At the LAK on r²SCAN geometries level, β-Ga2O3 (C2/m) with 5.56% I occupancy of the O sublattice (N_I = 3.2×10²¹ cm⁻³) (periodic array of neutral dopants, site next to 3 Ga (1 tetrahedral), undoped r2SCAN lattice, no SOC) (remark: not checked against measurements; the valence band edge is ill-defined) shows a calculated mean energy of the I p level in the gap (above the valence band edge) of 0.64 eV, a calculated bottom of the I p level in the gap (above the valence band edge) of -0.13 eV, a calculated top of the I p level in the gap (above the valence band edge) of 1.12 eV, a filling of the I p level in the gap of 100 % and a share on I of the I p level in the gap of 39 %.